Simulation summary

Q: What does rev-vdW-DF2//r2SCAN+rVV10 give for MoOCl4 adsorbed on a full inhibitor layer of ethanol (bound by EtOH + OH* → C2H5O* + H2O; 3.4 per nm²) on amorphous SiO2 with 4.1 OH/nm² (1.45 nm² supercell) (remark: not checked against measurements; one patch of a glass that a learned potential made; the slab has a lower form)?
A: The molecular adsorption energy (negative if bound) is -0.58 eV.

Task: estimate the rev-vdW-DF2//r2SCAN+rVV10 result for (cyclopentadienyl)tris(dimethylamido)hafnium adsorbed on a full inhibitor layer of butylamine (bound by BuNH2 → C4H10N* + ½ H2; 6.1 per nm²) on pristine W(110) (1.48 nm² supercell) (remark: not checked against measurements).
Answer: molecular adsorption energy (negative if bound) -0.53 eV

Q: What does ωB97M-V//r2SCAN+rVV10 give for (2,4-dimethylpentadienyl)(ethylcyclopentadienyl)ruthenium adsorbed on amorphous HfO2 with 6.7 OH per nm² (1.19 nm² cell) (remark: not checked against measurements; one patch of a glass that a learned potential made)?
A: The molecular adsorption energy (negative if bound) is -1.55 eV.

Q: What does ωB97M-V//r2SCAN+rVV10 give for trichloro(propyl)silane adsorbed on amorphous Al2O3 with 7.2 OH/nm² (1.11 nm² supercell) (remark: not checked against measurements; includes a surface proton's move; one patch of a glass that a learned potential made; the slab has a lower form)?
A: The molecular adsorption energy (negative if bound) is -1.09 eV.

Q: What does optB88-vdW//r2SCAN+rVV10 give for dicarbonyl(cyclopentadienyl)(ethyl)ruthenium adsorbed on β-Si3N4(0001) with 6.0 OH and 6.0 NH per nm² (1.50 nm² cell) (remark: not checked against measurements; the slab has a lower form)?
A: The molecular adsorption energy (negative if bound) is -0.82 eV.

Q: What does rev-vdW-DF2//r2SCAN+rVV10 give for RuO4 adsorbed on a full inhibitor layer of CF3COOH (bound by CF3COOH → C2O2F3* + ½ H2; 6.3 per nm²) on pristine Ru(0001) (1.57 nm² supercell) (remark: not checked against measurements; it binds more strongly between the inhibitors)?
A: The molecular adsorption energy (negative if bound) is -0.19 eV.

Q: What does ωB97M-V//r2SCAN+rVV10 give for H2O adsorbed on a full inhibitor layer of (dimethylamino)trimethylsilane (bound by SiMe3(NMe2) + H* → SiC3H9* + C2H7N; 3.9 per nm²) on amorphous Ta2O5 with 4.7 OH per nm² (1.27 nm² cell) (remark: r2SCAN+rVV10 missed its lab check on layers' densities and losses; one patch of a glass that a learned potential made; the slab has a lower form)?
A: The molecular adsorption energy (negative if bound) is -0.76 eV.

Task: estimate the RPBE//r2SCAN+rVV10 result for trimethylaluminium adsorbed on pristine Cu(111) (0.88 nm² supercell) (remark: not checked against measurements).
Answer: molecular adsorption energy (negative if bound) 0.38 eV